DFT results

crystal; case; functional; remark; energy of the heaped or upright form less the flat-lying form [eV]
adsorbed Cu cluster of size n = 5 on an isolated MoS2 monolayer with a 1/16 fraction of S vacancies in its top S plane; not reacted with the substrate; r2SCAN+rVV10; "this method missed its lab check; the flat form isn't level"; -0.83